DFT results

binary-encounter-Bethe (BEB) theory on Hartree-Fock orbitals with an ωB97M-V threshold gives gaseous AgCl(CO) (name: carbonylchlorosilver) (remark: not checked against measurements; Hartree-Fock's electronic state may differ from DFT's) an electron-impact total ionization cross section (TICS) at 10 eV of 0.0211 Å², an electron-impact total ionization cross section (TICS) at 12 eV of 0.769 Å², an electron-impact total ionization cross section (TICS) at 15 eV of 1.97 Å², an electron-impact total ionization cross section (TICS) at 20 eV of 4.04 Å², an electron-impact total ionization cross section (TICS) at 30 eV of 7.22 Å² and an electron-impact total ionization cross section (TICS) at 50 eV of 9.96 Å².
scalar-relativistic MP2 predicts that an isolated pair of neutral S and Cu atoms (lowest electronic state found, head-on collision, by centre-of-mass energy) (remark: not checked against measurements; less sure, as one determinant describes the pair poorly) has a closest-approach distance at 3000 eV of 0.3219 angstrom.
r2SCAN with spin–orbit coupling + Boltzmann transport with a constant mean free path gives Li2PtH2 (Immm) (r2SCAN structure, axes a < b < c) (remark: not checked against measurements) a three-axis-averaged transverse orbital Δρ/ρ(0) at Bℓ = 100 T nm (ℓ the mean free path) of 0.95 %, a three-axis-averaged transverse orbital Δρ/ρ(0) at Bℓ = 1000 T nm (ℓ the mean free path) of 28 %, a longitudinal orbital MR ratio [ρ(B) − ρ(0)]/ρ(0) at Bℓ = 100 T nm, three-axis mean of 0.98 % and a longitudinal orbital MR ratio [ρ(B) − ρ(0)]/ρ(0) at Bℓ = 1000 T nm, three-axis mean of 26 %.
B3LYP-D4/C-PCM gives the second transition state in the aqueous oxidation of the Si-Ge bond of Si(OSiH3)(GeH3)2-GeH3 (a cluster model of SiGe under its native oxide) by H2O2 (3 further explicit waters, etchant at 1 mol/L, multistep oxidation; at this point: Ge-O forms, Si-Ge breaks, O-O breaks and 2 H transfers) a r(Si–Ge_leaving) of 2.574 angstrom and a magnitude of the imaginary frequency ν‡ of 378 1/cm.
RPBE//rev-vdW-DF2 predicts that CH2C(O)CC(CH)O* → CH2C(O)CCO* + CH* on Ir(211) (remark: not checked against measurements) has a ΔE of reaction with adsorbates at infinite separation of -0.26 eV.
r2SCAN-D4//ωB97X-D3(BJ) predicts that the gas-phase dissociation MnOF → MnO + F (remark: not checked against measurements) has a BDE at 0 K of 4.63 eV.
r2SCAN+rVV10//rev-vdW-DF2 gives SiCl adsorbed on the NiSi (010) facet terminated by nickel and silicon (b axis shortest, c axis longest) (remark: the same calculation in rev-vdW-DF2 missed its lab check) an E_f [SiH4(g)/HCl(g)/H2(g) reference] of -1.92 eV.
ωB97M-V//r2SCAN+rVV10 predicts that the reaction [C4H10O3P]* + Mo(CO)6 → [C4H10O3P]Mo(CO)5* + CO at a full inhibitor layer of butylphosphonic acid (bound by BuPO3H2 + OH* → PC4H10O3* + H2O; 3.4 per nm²) on a-SiO2 with an OH site density of 4.1 sites/nm² (A = 1.45 nm² per cell) (remark: not checked against measurements; one patch of a glass that a learned potential made; the separated products may be too high; the slab has a lower form) has an energy of the separated products relative to the separated reactants of 0.25 eV.
RPBE on r2SCAN geometries predicts that Hf on Si's site in TiSi2 (Fddd) (remark: not checked against measurements) has a heat of solution of hafnium (references: bulk Hf and bulk Si) of 1.34 eV.
PBE0-D3(BJ)/SMD//B3LYP-D4 with 12 explicit outer waters gives the aqueous complexation reaction [Bi(H2O)8]3+ + C6H5N3 = [Bi(C6H5N3)(H2O)7]3+ + H2O (ligand, in any protonation state: benzotriazole) (remark: the same calculation in ωB97M-V/SMD missed its lab check; the method's mean absolute error on like measurements is 2.2 log units) a decadic logarithm of the complexation constant at 25 °C of -2.0.
ωB97M-V/SMD//B3LYP-D4 predicts that aqueous-phase Si–N bond breaking by H2SO4 in silicon nitride modeled by the SiF3-N(SiH3)2 cluster (3 additional explicit water molecules, 1 M preassociated etchant, associative pathway) (remark: this method missed its lab check; no saddle was found, so a constrained structure stands in for it) has an activation free energy from the separated reactants to the first transition state (Si–O bond formation) at 25 °C of 48.8 kJ mol⁻¹.
r2SCAN meta-GGA gives the Lomer edge dislocation in BAs (F-43m) (Burgers vector 1/2⟨110⟩, line along ⟨110⟩, glide plane (001), core structure: 5/7 ring, dipole array with cores 16 Å apart) (remark: not checked against measurements; the crystal between the cell's cores is strongly sheared) a smallest B-As bond distance at the As core of the dislocation of 1.98 angstrom, a maximum B–As bond length at the As core of 2.36 angstrom and an As–As bond distance in the As core of 2.47 angstrom.
RPBE//rev-vdW-DF2 gives CH3CH* → CH3* + CH* on Ru(10-11) a transition-state energy relative to the adsorbed reactant of 1.00 eV.
scalar-relativistic ωB97M-V predicts that the P + Co system (two neutral atoms in free space) (state: lowest found, energy reference: free atoms) (remark: not checked against measurements) has a V(r = 0.2 Å) of 7738.1 eV, a V(r = 0.25 Å) of 4902.7 eV, a V(r = 0.3 Å) of 3200.4 eV, a V(r = 0.35 Å) of 2172.0 eV, a V(r = 0.4 Å) of 1514.1 eV and a V(r = 0.45 Å) of 1084.3 eV.
r2SCAN+rVV10 predicts that polar orthorhombic (Pca21) Hf0.5Zr0.5O2 with Al on 12.5% of the cation sites and compensating vacancies on 3.12% of the O sites ((111) thin film under 0% biaxial strain, one quasirandom Hf14Zr14Al4O62 supercell) (remark: the polar phase is strongly distorted; a more distorted form of the stress-free polar phase is lower) has a mean atomic charge of Al from Bader analysis of 2.59 e, a mean atomic charge of Hf from Bader analysis of 2.72 e, a mean atomic charge of Zr from Bader analysis of 2.68 e and a mean atomic charge of O from Bader analysis of -1.39 e.
rev-vdW-DF2//r2SCAN+rVV10 predicts that the reaction Si2Cl6 → Si2Cl5* + Cl* on clean Cu(111) (A = 0.88 nm² per cell) (remark: r2SCAN+rVV10 missed its lab check on barriers) has an energy of the transition state with respect to the separated reactants of 0.26 eV.